Calculated properties

According to DFT-r2SCAN, SrBi(BO3)2 in C2/c has an occupation n_2p per O atom of 5.0 and a centre of gravity of the occupied O 2p states with respect to the Fermi energy of -3.68 eV.

According to r2SCAN+U, WO(PO₄) in P2₁2₁2₁ has a formation energy of -2.33 eV per atom.